Simulation summary

Cs4LiAgBi2 (C2/m), 1 + 1 superlattice | DFT-PBE | mean bond length at the Ag site for 2-fold coordination 2.817 Å | mean bond length at the Li site for 2-fold coordination 2.780 Å